r2SCAN meta-GGA gives the θ-CuAl2(110)/N (3.3 nm⁻²)/θ-CuAl2(110) junction with Al termination below and Al2 termination above (stack given from the bottom upwards, close-packed rows aligned) (remark: an idealized interface) a minimum N-Al distance of 1.86 Å and a minimum N-Cu distance of 3.12 Å.
r2SCAN meta-GGA gives interstitial N at the Σ7 (321)[-111] symmetric tilt grain boundary in CsCl-type NiAl (solute concentration per unit boundary area: 1.09 nm⁻²) a minimum N-Al distance of 1.94 Å, a minimum N-Ni distance of 1.98 Å, a net Bader charge of the N solute atom of -2.31 e and a dilation normal to the GB plane relative to the clean GB of 0.06 Å.
r2SCAN meta-GGA predicts that interstitial N at the Σ9 (221)[1-10] symmetric tilt grain boundary in CsCl-type RuAl (3.75 solute atoms per nm²) has a minimum N-Al distance of 1.90 Å, a minimum N-Ru distance of 1.99 Å, a net Bader charge of the N solute atom of -1.68 e and a dilation normal to the GB plane relative to the clean GB of 0.21 Å.
r2SCAN meta-GGA gives N at a vacancy trap on the Al sublattice of cubic platinum dialuminide (Fm-3m, no. 225) (N coordinated by 4 Al, one Pt displaced from its lattice site onto the Al sublattice) a minimum N-Al distance of 1.90 Å and a d(N–V_Pt) with the vacancy at the nearest ideal Pt site of 1.02 Å.
r2SCAN meta-GGA gives interstitial nitrogen diffusion in tetragonal Al3Ru2 (I4/mmm, no. 139) (N adjacent to 3 Al and 1 Ru at the highest saddle for diffusion parallel to the (001) plane) a minimum N-Al distance of 1.79 Å, a minimum N-Ru distance of 1.97 Å, a separation of the nitrogen atom from the closest ideal N-neighboring aluminum lattice site of 1.51 Å and a nitrogen hopping distance of 1.53 Å.
r2SCAN meta-GGA gives N at a vacancy trap on the Au sublattice of cubic purple plague (Fm-3m, no. 225) (N coordinated by 4 Al) a minimum N-Al distance of 1.96 Å and a d(N–V_Au) with the vacancy at the nearest ideal Au site of 1.22 Å.
r2SCAN meta-GGA gives interstitial nitrogen diffusion in tetragonal titanium trialuminide (I4/mmm, no. 139) (highest-energy TS for 3D migration, N coordination: 3 Al + 1 Ti) a minimum N-Al distance of 1.79 Å, a minimum N-Ti distance of 2.28 Å, a separation of the nitrogen atom from the closest ideal N-neighboring aluminum lattice site of 1.35 Å and a nitrogen hopping distance of 2.00 Å.
r2SCAN meta-GGA predicts that N at a vacancy trap on the Al sublattice of cubic rhodium aluminide (Pm-3m, no. 221) (N with 4 Al and 1 Rh neighbors, one Rh leaving its site to form the antisite Rh_Al) has a minimum N-Al distance of 1.92 Å, a minimum N-Rh distance of 2.08 Å and a d(N–V_Rh) with the vacancy at the nearest ideal Rh site of 1.20 Å.
r2SCAN meta-GGA gives the Si-N pair (Si on Al's site and interstitial N) in Al (Fm-3m) (108-site supercell, 1.78 Å apart, sharing no host neighbours, N beside 3 Al) a minimum N-Al distance of 1.89 Å.